Task: estimate the HSE12s result for the La₂NiSb (010) surface in Pnma, No. 62 (11.2 Å thick film).
Answer: calculated VBM–CBM gap 0.00 eV